Compound  Symmetry  System  Theory  Calculated band gap [eV]
Sc4SiGeO10  I-4m2  +4.5% shear strain between [110] and [001]  HSE  4.58
AgAuK2S2  Pmmn  -  r²SCAN  0.53